DFT results

crystal & space group & system & method & remark & result \\
\hline
MgLa2Zn4In3 & C222 & Ag substituting for In (4-fold site), 1 in 9 & DFT-r2SCAN & - & density of states within about 0.4 eV of the Fermi level 0.433 states/eV per atom \\
InAl2NP2(100) surface & I-4m2, #119 & d_slab = 9.4 Å & DFT (LDA) & - & computed smallest direct gap 0.461 eV \\
LaRu2In2B & P4/mmm, #123 & - & DFT-r2SCAN & - & lattice constant a 4.306 Å; lattice constant c 6.059 Å \\
SbTeI & C2/m, #12 & Br substitutional on Te, 1 of 12 replaced & r2SCAN+D4 & doubtful: it includes the strain energy of another functional's geometry & substitution energy 0.0 eV \\